transition-state theory on optB88-vdW//r2SCAN+rVV10 run on Ru(0001) with O adatoms occupying 25% of the hcp hollow sites in a (2×2) array, (cyclopentadienyl)tris(dimethylamido)hafnium adsorbed, supercell area of 1.01 nm² (remark: not checked against measurements; crowded by its periodic images; the adsorbed molecule has a nearly broken bond) finished: activation energy for molecular desorption from the Arrhenius equation at 250 °C = 2.03 eV, log10[k_des,mol (s⁻¹)] at 150 °C = -0.4, log10[k_des,mol (s⁻¹)] at 250 °C = 4.2, log10[k_des,mol (s⁻¹)] at 350 °C = 7.4, log10[k_des,mol (s⁻¹)] at 450 °C = 9.6
transition-state theory on optB88-vdW//r2SCAN+rVV10 run on bare Cu(111), reaction [C6H5N]H* + Ta(NMe2)5 → [C6H5N]Ta(NMe2)4* + HNMe2 (Ta(NMe2)5 = pentakis(dimethylamido)tantalum) at a full inhibitor layer of aniline (bound by aniline → C6H6N* + ½ H2; 5.4 per nm²), 1.48 nm² cell, gas at 10 Pa (remark: not checked against measurements; a lower path may exist; an inhibitor lifts off the surface, over an unknown barrier; from a constrained structure, not a true saddle; includes a rearrangement of the surface; its electronic state is in doubt; with estimated vibrations) finished: log10[k(250 °C)/s⁻¹] for the adsorbed precursor state reacting = -67.7
transition-state theory on rev-vdW-DF2//r2SCAN+rVV10 run on amorphous HfO2 surface bearing 6.7 OH groups per nm², tetrakis(dimethylamido)hafnium adsorbed on a full inhibitor layer of 1-octanethiol (bound by OctSH + OH* → C8H17S* + H2O; 4.2 per nm²), less one molecule per cell,, supercell area of 1.19 nm² (remark: not checked against measurements; one patch of a glass that a learned potential made; with estimated vibrations) finished: log10[k_des,mol (s⁻¹)] at 150 °C = 12.1
rev-vdW-DF2//r2SCAN+rVV10 run on amorphous Al2O3 with 7.2 OH per nm², reaction [C2H3O2]* + MoO2(acac)2 → acac* + [C2H3O2]MoO2(acac)* (MoO2(acac)2 = bis(acetylacetonato)dioxomolybdenum) at a full inhibitor layer of acetic acid (bound by AcOH + OH* → C2H3O2* + H2O; 5.4 per nm²), 1.11 nm² cell (remark: not checked against measurements; one patch of a glass that a learned potential made; the reference layer relaxed to a lower form; the slab has a lower form) finished: reaction energy from the separated reactants to the adsorbed products = 0.62 eV
transition-state theory on optB88-vdW//r2SCAN+rVV10 run on clean W(110) surface, MoCl5 adsorbed on a full inhibitor layer of (dimethylamino)dimethyl(3,3,3-trifluoropropyl)silane (bound by SiMe2(C2H4CF3)(NMe2) → SiC6H13NF3* + CH3*; 1.3 per nm²), supercell area of 1.48 nm² (remark: not checked against measurements; the inhibitors move aside, over an unknown barrier; with estimated vibrations) finished: activation energy for molecular desorption from the Arrhenius equation at 400 °C = 5.17 eV, log10[k_des,mol (s⁻¹)] at 250 °C = -31.1, log10[k_des,mol (s⁻¹)] at 400 °C = -20.0, log10[k_des,mol (s⁻¹)] at 550 °C = -13.0
transition-state theory on optB88-vdW//r2SCAN+rVV10 run on amorphous TiO2 with 4.1 OH per nm², reaction O-H* + Ru(EtCp)(NC4H4) → O-Ru(EtCp)* + pyrrole (Ru(EtCp)(NC4H4) = (ethylcyclopentadienyl)(pyrrolyl)ruthenium), 1.46 nm² cell, gas at 10 Pa (remark: not checked against measurements; one patch of a glass that a learned potential made) finished: log10(k_des/s⁻¹) of the gaseous product at 250 °C = 8.5
transition-state theory on r2SCAN+rVV10 run on clean (100) surface of TiN, reaction [C6H6N]* + Ru(acac)2(CO)2 → [C6H6N]Ru(acac)2(CO)* + CO (Ru(acac)2(CO)2 = bis(acetylacetonato)dicarbonylruthenium) at a full inhibitor layer of aniline (bound by aniline → C6H6N* + ½ H2; 4.5 per nm²), at a gas pressure of 10 Pa, in a 1.78 nm² simulation cell (remark: not checked against measurements; from a constrained structure, not a true saddle; the final products' energy is unknown; with estimated vibrations) finished: log10 of the net rate per site in s⁻¹ at 150 °C, ignoring competing reactions = -68.7, log10 of the net rate per site in s⁻¹ at 250 °C, ignoring competing reactions = -56.6, log10 of the net rate per site in s⁻¹ at 350 °C, ignoring competing reactions = -48.3
rev-vdW-DF2//r2SCAN+rVV10 run on Ru(0001) surface covered by disordered RuO2 with 3.8 OH/nm² (Ru native-oxide model), reaction [C4H10O3P]H* + Ru(EtCp)2 → [C4H10O3P]Ru(EtCp)* + EtCpH (Ru(EtCp)2 = bis(ethylcyclopentadienyl)ruthenium) at a full inhibitor layer of butylphosphonic acid (bound by BuPO3H2 + OH* → PC4H10O3* + H2O; 3.8 per nm²), supercell area of 1.57 nm² (remark: not checked against measurements; a spectator ligand has slipped on or left its metal; its electronic state is in doubt; one patch of a glass that a learned potential made) finished: reaction energy from the separated reactants to the adsorbed products = 1.96 eV
r2SCAN+rVV10 run on clean Co(0001) surface, reaction [C2H3O2]* + CoCp2 → C5H5* + [C2H3O2]Co(C5H5)* (CoCp2 = bis(cyclopentadienyl)cobalt) at a full inhibitor layer of acetic acid (bound by AcOH → C2H3O2* + ½ H2; 6.8 per nm²), less one molecule per cell,, supercell area of 1.47 nm² (remark: an unconfirmed saddle) finished: Bader charge on the reacting O atom in the transition state = -1.23 e
transition-state theory on rev-vdW-DF2//r2SCAN+rVV10 run on hydroxylated monoclinic ZrO2(-111), with 4.5 bridging OH per nm², carrying the product of O-H* + Mo(NMe2)4 → O-Mo(NMe2)3* + HNMe2, reaction Mo(NMe2)3* + H2 → MoH(NMe2)2* + HNMe2 (with further changes of bonds), 1.33 nm² cell, gas at 10 Pa (remark: not checked against measurements; a barrierless path may exist; a bond of the adsorbed molecule is much longer than in the gas; a structure isn't fully relaxed; includes a rearrangement of the surface; other bonds change too; the precursor's own reaction is doubtful) finished: log10 of the net rate per site in s⁻¹ at 150 °C, ignoring competing reactions = -8.2, log10 of the net rate per site in s⁻¹ at 250 °C, ignoring competing reactions = -6.2, log10 of the net rate per site in s⁻¹ at 350 °C, ignoring competing reactions = -4.8, log10 of the net rate per site in s⁻¹ at 450 °C, ignoring competing reactions = -3.9
transition-state theory on HSE06-D3(BJ)//r2SCAN+rVV10 run on amorphous MoO3 with 4.1 OH/nm² (model of the native oxide on Mo), reaction O-H* + Ru(tmm)(CO)3 → O-Ru(CO)3(tmm·H)* (Ru(tmm)(CO)3 = tricarbonyl(trimethylenemethane)ruthenium) at a full inhibitor layer of butylphosphonic acid (bound by BuPO3H2 + OH* → PC4H10O3* + H2O; 3.4 per nm²), less one molecule per cell,, at a gas pressure of 10 Pa, in a 1.46 nm² simulation cell (remark: not checked against measurements; a structure isn't fully relaxed; from a constrained structure, not a true saddle; one patch of a glass that a learned potential made; the reference layer relaxed to a lower form; with estimated vibrations) finished: log10[k(250 °C)/s⁻¹] for the adsorbed precursor state reacting = -1.8
transition-state theory on rev-vdW-DF2//r2SCAN+rVV10 run on clean Mo(110) surface, reaction [C6H12BO2]* + MoCl5 → Cl* + [C6H12BO2]MoCl4* at a full inhibitor layer of pinacolborane (bound by HBpin → BC6H12O2* + ½ H2; 2.6 per nm²), at a gas pressure of 10 Pa, in a 1.54 nm² simulation cell (remark: not checked against measurements; each molecule is taken to wait as the bound ion; from a constrained structure, not a true saddle; its electronic state is in doubt; the top is only an upper limit; the top may be a constrained point on the way into the layer; with estimated vibrations) finished: log10 of the reverse rate constant in s⁻¹ at 400 °C = -2.8
rev-vdW-DF2//r2SCAN+rVV10 run on clean Ir(111) surface, MoO2Cl2 adsorbed on a full inhibitor layer of butanethiol (bound by BuSH → C4H9S* + ½ H2; 5.7 per nm²), supercell area of 1.59 nm² (remark: not checked against measurements) finished: molecular adsorption energy, E(surface + molecule) − E(surface) − E(molecule) = -0.51 eV
HSE06-D3(BJ)//r2SCAN+rVV10 run on hydroxylated wurtzite ZnO(0001), with 5.6 bridging OH per nm², tricarbonyl(trimethylenemethane)ruthenium adsorbed on a full inhibitor layer of (dimethylamino)trimethylsilane (bound by SiMe3(NMe2) + H* → SiC3H9* + C2H7N; 2.8 per nm²), less one molecule per cell,, 1.44 nm² cell (remark: not checked against measurements; the polar slab has an unscreened field) finished: molecular adsorption energy, E(surface + molecule) − E(surface) − E(molecule) = -0.86 eV
transition-state theory on rev-vdW-DF2//r2SCAN+rVV10 run on amorphous SiO2 surface bearing 4.1 OH groups per nm², bis(ethylcyclopentadienyl)ruthenium adsorbed on a full inhibitor layer of (tert-butyl)(dimethylamino)dimethylsilane (bound by SiMe2(tBu)(NMe2) + H* → SiC6H15* + C2H7N; 2.1 per nm²), at a gas pressure of 10 Pa, in a 1.45 nm² simulation cell (remark: not checked against measurements; one patch of a glass that a learned potential made; the slab has a lower form; with estimated vibrations) finished: base-10 logarithm of the equilibrium fractional coverage of the intact adsorbate at 250 °C, without reactions = -7.8
transition-state theory on r2SCAN+rVV10 run on 4H-SiC(0001) with 1 ML of OH (one atop each surface Si), bis(cyclopentadienyl)ruthenium adsorbed, at a gas pressure of 10 Pa, in a 0.98 nm² simulation cell (remark: not checked against measurements; on the hexagonally stacked one of this polytype's two terraces) finished: base-10 logarithm of the equilibrium fractional coverage of the intact adsorbate at 250 °C, without reactions = -7.7
transition-state theory on r2SCAN+rVV10 run on amorphous WO3 with 4.1 OH per nm² (a model of tungsten's native oxide), H2 adsorbed on a full inhibitor layer of acetic acid (bound by AcOH + OH* → C2H3O2* + H2O; 3.4 per nm²), 1.46 nm² cell, gas at 10 Pa (remark: this method missed its lab check on layers' densities and losses; one patch of a glass that a learned potential made; the reference surface relaxed to a lower form) finished: base-10 logarithm of the equilibrium fractional coverage of the intact adsorbate at 250 °C, without reactions = -7.3
transition-state theory on optB88-vdW//r2SCAN+rVV10 run on clean Rh(111) surface, reaction MoOCl4 → MoOCl3* + Cl*, at a gas pressure of 10 Pa, in a 0.99 nm² simulation cell (remark: r2SCAN+rVV10 missed its lab check on sticking probabilities; a lower, reacted state exists; an upper limit; its electronic state is in doubt; no saddle was found; r2SCAN+rVV10's magnetism here may be an artefact) finished: log10 of the reactive sticking coefficient at 250 °C = 0.0
HSE06-D3(BJ)//r2SCAN+rVV10 run on hydroxyl-covered hexagonal La2O3(0001) (OH coverage 10.0 nm⁻²), tricarbonyl(trimethylenemethane)ruthenium adsorbed on a full inhibitor layer of aniline (bound by aniline + OH* → C6H6N* + H2O; 3.3 per nm²), less one molecule per cell,, supercell area of 1.20 nm² (remark: not checked against measurements; the slab has a lower form; the surface has many forms, and lower ones may exist) finished: molecular adsorption energy, E(surface + molecule) − E(surface) − E(molecule) = -0.88 eV
transition-state theory on r2SCAN+rVV10 run on OH- and H-passivated Si(100)-(2×1) with one of each on every dimer and the OH groups lined up on a single side of the row, tetrakis(dimethylamido)hafnium adsorbed on a full inhibitor layer of (dimethylamino)trimethylsilane (bound by SiMe3(NMe2) + H* → SiC3H9* + C2H7N; 3.4 per nm²), less one molecule per cell,, at a gas pressure of 10 Pa, in a 1.18 nm² simulation cell (remark: not checked against measurements; with estimated vibrations) finished: base-10 logarithm of the equilibrium fractional coverage of the intact adsorbate at 250 °C, without reactions = -8.1
transition-state theory on optB88-vdW//r2SCAN+rVV10 run on amorphous Si2N2O surface model with NH2, OH and NH groups at respective areal densities of 1.7, 3.4 and 3.4 nm⁻², tricarbonyl(2,3-dimethylbutadiene)ruthenium adsorbed, at a gas pressure of 10 Pa, in a 1.18 nm² simulation cell (remark: not checked against measurements; one patch of a glass that a learned potential made; the slab has a lower form) finished: base-10 logarithm of the equilibrium fractional coverage of the intact adsorbate at 250 °C, without reactions = -6.1